{"compound": "pristine W(110)", "system": "dicarbonyl(methylcyclopentadienyl)(nitrosyl)molybdenum adsorbed on a full inhibitor layer of butanethiol (bound by BuSH → C4H9* + S* + ½ H2; 2.7 per nm²), less one molecule per cell,, cell footprint 1.48 nm²", "method": "transition-state theory on optB88-vdW//r2SCAN+rVV10", "remark": "not checked against measurements; with estimated vibrations", "Arrhenius activation energy Ea,des for desorption of the intact molecule, T = 250 °C [eV]": 1.02, "log10(k_des/s⁻¹) for molecular desorption at 150 °C": 5.7, "log10(k_des/s⁻¹) for molecular desorption at 250 °C": 8.0, "log10(k_des/s⁻¹) for molecular desorption at 350 °C": 9.6}